DFT results

Formula & System & Method & Remark & Result \\
\hline
a-In–Ga–Zn–O with cation ratio In:Ga:Zn = 4:2:3 & Zn atom (bonded to 4 O; 2.90 Å from the defect) at interstitial H (charge +1; as a hydroxyl; nearest metals Zn at 2.3 Å, Zn at 2.4 Å, Zn at 2.8 Å, In at 2.9 Å and Zn at 2.9 Å) & DFT (r2SCAN) & such values missed their lab check; a learned potential made the glass & quadrupole coupling C_Q of ⁶⁷Zn -10.9 MHz; field-gradient asymmetry η 0.78 \\
a-In–Ga–Zn–O with cation ratio In:Ga:Zn = 3:1:2 & Zn atom (bonded to 5 O; 2.81 Å from the defect) at interstitial H (charge -1; as a hydroxyl; nearest metals In at 2.6 Å, In at 2.6 Å, Ga at 2.7 Å, Zn at 2.8 Å and In at 3.1 Å) & LAK on r²SCAN geometries & such values missed their lab check; a learned potential made the glass; it may ionize in a larger cell; metals trap two of the electrons, and in HSE06 such forms are almost never as stable as charge +1 & quadrupole coupling C_Q of ⁶⁷Zn 27.9 MHz \\
a-InZnO (In:Zn = 1:3) & Zn atom (bonded to 4 O at 1.94 to 2.02 Å), melt-quench model no. 1, without defects & DFT (r2SCAN) & such values missed their lab check; a learned potential made the glass & quadrupole coupling C_Q of ⁶⁷Zn 15.9 MHz; field-gradient asymmetry η 0.71 \\
a-InGaZnO$_4$ & Zn atom (bonded to 5 O; 1.93 Å from the defect) at an O vacancy (charge +2; the missing O was bonded to 1 Ga and 2 Zn; nearest metals Zn at 1.9 Å, Ga at 2.1 Å, Zn at 2.6 Å, Zn at 2.8 Å and Zn at 3.3 Å) & DFT (r2SCAN) & such values missed their lab check; a learned potential made the glass & quadrupole coupling C_Q of ⁶⁷Zn 18.9 MHz; field-gradient asymmetry η 0.81 \\